DFT results

Task: estimate the r²SCAN+rVV10 result for the reaction P=O + H2 → P(H)-OH of one molecule with one P=O bond in phosphosilicate glass (PSG) with P:Si = 1:8 (Si₃₂P₄O₇₄ model) (at one 1.45 Å bond picked for a low product, with the attacked P bonded to 4 O, and the double bond's O to 1 P, before the molecule comes) (remark: the glass is a bond-switching model).
Answer: Bader charge on P at the site of attack 3.77 e and Bader atomic charge of O in the double bond -1.46 e